DFT results

* Ti2Se in Pnma, at 600 K: r2SCAN frequency at which the normalised accumulated lattice thermal conductivity for 100 nm crystallites reaches 50% 90 cm^-1, frequency at which the normalised accumulated lattice thermal conductivity for 100 nm crystallites reaches 90% 172 cm^-1
* AlVMoO7 in Pnma, orthorhombic: r2SCAN maximum polar-mode LO frequency ω_LO 1093 cm^-1
* La6Ni6P17 in I-43m, cubic: r2SCAN ħω_p 1.6 eV, root mean square electron velocity on the Fermi surface 0.29 ×10⁶ m/s, logarithmic average phonon frequency ω_log 18 meV, Allen–Dynes root-mean-square phonon frequency ω_2 24 meV, EPC constant λ × second moment of the phonon energy ⟨ω²⟩ 120 meV², phonon energy at 50% of the integrated e-ph coupling strength λ 16 meV
* SrAl2SiO3N2 in P2_12_12_1, orthorhombic: r2SCAN ε(0) 10.6
* Sc2Rh5GeB2 in P4/mbm, electrons: HSE06 + spin-orbit coupling Seebeck coefficient at room temperature and a carrier concentration of 1e+18 cm⁻³ -11 μV K⁻¹, Seebeck coefficient at room temperature and a carrier concentration of 1e+19 cm⁻³ -11 μV K⁻¹, Seebeck coefficient at room temperature and a carrier concentration of 1e+20 cm⁻³ -11 μV K⁻¹, Seebeck coefficient at room temperature and a carrier concentration of 1e+21 cm⁻³ -9 μV K⁻¹
* Rb3TiF7 in P4/mbm, tetragonal: r2SCAN (remark: without LO-TO splitting) highest phonon wavenumber at q = 0 (without LO–TO splitting) 625 cm^-1
* monoclinic AgSCN, mobile holes (h⁺): r2SCAN + spin-orbit coupling Seebeck coefficient at room temperature and a carrier concentration of 1e+18 cm⁻³ 576 μV K⁻¹, Seebeck coefficient at room temperature and a carrier concentration of 1e+19 cm⁻³ 378 μV K⁻¹, Seebeck coefficient at room temperature and a carrier concentration of 1e+20 cm⁻³ 188 μV K⁻¹, Seebeck coefficient at room temperature and a carrier concentration of 1e+21 cm⁻³ 53 μV K⁻¹
* BiIn2Se4I in Pnma, orthorhombic, evaluated at temperature T = 300 K: r2SCAN+rVV10 frequency at which the normalised accumulated lattice thermal conductivity for 100 nm crystallites reaches 50% 29 cm^-1, frequency at which the normalised accumulated lattice thermal conductivity for 100 nm crystallites reaches 90% 73 cm^-1